{"formula": "MgHgBr2", "sg": "R-3m", "xc": "r2SCAN+rVV10", "electron effective mass [m_0]": 0.32}
{"formula": "Pd4Au3", "sg": "C2/m", "xc": "DFT-r2SCAN", "avg. Im ε_inter for λ from 800 to 2500 nm": 40}
{"formula": "La5S6", "sg": "No. 12", "xc": "r2SCAN+rVV10", "density of states at the Fermi energy [per eV per atom]": 0.47}
{"formula": "C10H18O4Pb", "sg": "P-1", "xc": "r2SCAN+rVV10", "electron effective mass [m_0]": 3.10}
{"formula": "LuCu3S3", "sg": "No. 148", "xc": "DFT-r2SCAN", "Cu–S nearest-neighbor distance [Å]": 2.30, "Lu–S nearest-neighbor distance [Å]": 2.69}
{"formula": "NaYSiS4", "sg": "P21/m", "xc": "r2SCAN shifted to the HSE06 gap", "n∞": 2.20, "electronic part of the relative permittivity (εel)": 4.82, "index of refraction at 589 nm": 2.28, "Δn(λ → ∞)": 0.073, "Δn(589 nm)": 0.086, "reciprocal dispersive power": 20}
{"formula": "SrCu2Ge", "sg": "P63/mmc", "xc": "DFT-r2SCAN", "CIELAB lightness L*": 76, "color coordinate a*": 6, "CIE 1976 b* coordinate": 5, "chroma C*": 8}
{"formula": "Ca2Rh5Ga2Si", "sg": "No. 127", "xc": "DFT-r2SCAN", "avg. Im ε_inter for λ from 800 to 2500 nm": 30}
{"formula": "Na4RaBr6", "sg": "No. 63", "xc": "r2SCAN+rVV10", "electric field gradient Vzz at Ra [×10²¹ V/m²]": 7.24, "Ra quadrupolar asymmetry parameter ηQ": 0.39}
{"formula": "Rb3Tl(SeO4)2", "sg": "No. 164", "xc": "DFT-r2SCAN", "E_form [eV atom⁻¹]": -1.37}
{"formula": "MgAu4Zn5", "sg": "C2/m", "xc": "DFT-r2SCAN", "atomic volume [Å³/atom]": 16.0}
{"formula": "La4ZnSi", "sg": "F-43m", "xc": "DFT-r2SCAN", "electric field gradient Vzz at Zn [×10²¹ V/m²]": 2.86, "Zn quadrupolar asymmetry parameter ηQ": 0.00, "magnitude of the Zn quadrupole coupling constant [MHz]": 8.43, "highest pure quadrupole resonance frequency of zinc [MHz]": 2.53, "electric field gradient Vzz at Si [×10²¹ V/m²]": -1.78, "Si quadrupolar asymmetry parameter ηQ": 0.00}